GaInTe3 (C2/m) / r2SCAN / average distance from the Te site to its first coordination shell: 2.855 angstrom
PtCoFe (P3m1) / EAM (force field) / average volume per atom: 12.3 Å^3/atom